Calculated properties

When the surface reaction CH<sub>2</sub>C(CH<sub>2</sub>)CH<sub>2</sub>O(ads) → tmm(ads) + O(ads) on Ru(10-11) (tmm: trimethylenemethane) is calculated with harmonic transition-state theory on r2SCAN+rVV10//rev-vdW-DF2 (remark: the same calculation in rev-vdW-DF2 missed its lab check on barriers), the log10 of the forward rate constant in s⁻¹ (200 °C) is 6.3, the log10 of the forward rate constant in s⁻¹ (300 °C) is 7.6, the log10 of the forward rate constant in s⁻¹ (400 °C) is 8.5 and the log10 of the backward rate constant in s⁻¹ (300 °C, per site at unit coverages) is -2.9. We ran harmonic transition-state theory on RPBE//rev-vdW-DF2 on OH* → H* + O* on Mo(110) and found that its log10 of the forward rate constant in s⁻¹ (200 °C) is 8.1, its log10 of the forward rate constant in s⁻¹ (300 °C) is 9.0, its log10 of the forward rate constant in s⁻¹ (400 °C) is 9.7 and its log10 of the backward rate constant in s⁻¹ (300 °C, per site at unit coverages) is -1.4.